Simulation summary

## amorphous InGaZnO4 (cooled at 270 K/ps), O atom (bonded to 3 Ga; 3.54 Å from the defect) at an O vacancy holding two H (charge +2; as one H on metal and a hydroxyl; the missing O was bonded to 2 Ga and 1 Zn; nearest metals Ga at 1.8 Å, Zn at 1.9 Å, Ga at 2.4 Å, In at 2.8 Å and Zn at 3.6 Å)
LAK on r²SCAN geometries results
remark: such values missed their lab check; a learned potential made the glass; includes a lasting rearrangement of the glass
¹⁷O quadrupolar coupling constant C_Q: 5.33 MHz